Within DFT (PBE), Sb-site Ge (next to 1 Al and 3 Ga) in rhombohedral Al2Ga2InSb5 (R3m) (1-in-20 replacement) is found to have a theoretical electronic gap between occupied and empty levels of 0.000 eV.
The (11-20) surface of Cd2ZnSeTe2 (P3m1) (8.8 Å film) was studied in WC, where its IP equals 5.35 eV.